[DFT-HSE06] Al2CuAgO4 (P-6m2), (0001) facet, a half layer of Ag termination above O, from the bulk band edges: surface ionisation energy = 3.5 eV